Calculated properties

ligand-exchange pathway from Al(CH3)2Cl + SiH(CH3)3 to AlH(CH3)2 + SiCl(CH3)3 in the gas phase
functional: CCSD(T)//ωB97X-D3(BJ)
remark: not checked against measurements
reaction enthalpy at 298 K: 60.3 kJ/mol

the gas-phase protolysis Ir(hfac)(CO)2 + CH3OH → Ir(CH3O)(CO)2 + Hhfac, Hhfac: hexafluoroacetylacetone (enol), hfac: hexafluoroacetylacetonate
functional: PW6B95-D3(BJ)//ωB97X-D3(BJ)
remark: the same calculation in ωB97M-V missed its lab check on transition metals' reaction enthalpies
reaction enthalpy at 298 K: 145.1 kJ/mol

gas-phase oxidative addition NbHCp2 + H2 → NbH3Cp2
functional: PBE0-D3(BJ)//ωB97X-D3(BJ)
remark: the same calculation in ωB97M-V missed its lab check on transition metals' reaction enthalpies
reaction enthalpy at 298 K: -89.8 kJ/mol

gas-phase protolysis Pt(MeCp)(CH3)2Cl + HCl → Pt(MeCp)(CH3)Cl2 + CH4
functional: PW6B95-D3(BJ)//ωB97X-D3(BJ)
remark: the same calculation in ωB97M-V missed its lab check on transition metals' reaction enthalpies
reaction enthalpy at 298 K: -58.1 kJ/mol

ligand-exchange pathway from ScH2Cl + SiH4 to ScH3 + SiH3Cl in the gas phase
functional: ωB97M-V//ωB97X-D3(BJ)
remark: not checked against measurements
reaction enthalpy at 298 K: 141.0 kJ/mol
Gibbs energy of reaction at 100 °C and 1 bar: 141.4 kJ/mol
Gibbs energy of reaction at 200 °C and 1 bar: 141.4 kJ/mol
Gibbs energy of reaction at 300 °C and 1 bar: 141.4 kJ/mol
Gibbs energy of reaction at 400 °C and 1 bar: 141.3 kJ/mol

gas-phase reaction Cu(dmap)2 + H → Cu(CH3N(CH3)CH2C(CH3)O)(dmap) + H2, dmap: 1-dimethylamino-2-propoxide
functional: PBE0-D3(BJ)//ωB97X-D3(BJ)
remark: the same calculation in ωB97M-V missed its lab check on transition metals' reaction enthalpies
reaction enthalpy at 298 K: -130.7 kJ/mol

gas-phase oxidative addition Rh(C2H4)Cp + SiHCl3 → RhH(SiCl3)(C2H4)Cp
functional: PBE0-D3(BJ)//ωB97X-D3(BJ)
remark: the same calculation in ωB97M-V missed its lab check on transition metals' reaction enthalpies
reaction enthalpy at 298 K: -214.3 kJ/mol

ligand-exchange pathway from PtCl2(CO)2 + SiF4 to PtClF(CO)2 + SiClF3 in the gas phase
functional: CCSD(T)//ωB97X-D3(BJ)
remark: not checked against measurements
reaction enthalpy at 298 K: 130.8 kJ/mol

gas-phase silylation W((CH3)3CN)2(N(CH3)2)2 + SiH4 → W((CH3)3CN)2(N(CH3)2)(SiH3) + HN(CH3)2
functional: PW6B95-D3(BJ)//ωB97X-D3(BJ)
remark: not checked against measurements
reaction enthalpy at 298 K: 39.5 kJ/mol

gas-phase formation of W(OH)2F4 and HF from W(OH)F5 and H2O by protonolysis
functional: PBE0-D3(BJ)//ωB97X-D3(BJ)
remark: the same calculation in ωB97M-V missed its lab check on transition metals' reaction enthalpies
reaction enthalpy at 298 K: 19.1 kJ/mol

gas-phase formation of Ta(CH3)(NH2)2Cl2 and CH4 from Ta(CH3)2(NH2)Cl2 and NH3 by protonolysis
functional: CCSD(T)//ωB97X-D3(BJ)
remark: the same calculation in ωB97M-V missed its lab check on transition metals' reaction enthalpies
reaction enthalpy at 298 K: -109.5 kJ/mol

the gas-phase protolysis AlH(CH3)2 + CH3CH(CH3)OH → Al(CH3CH(CH3)O)(CH3)2 + H2
functional: r²SCAN-D4//ωB97X-D3(BJ)
reaction enthalpy at 298 K: -140.2 kJ/mol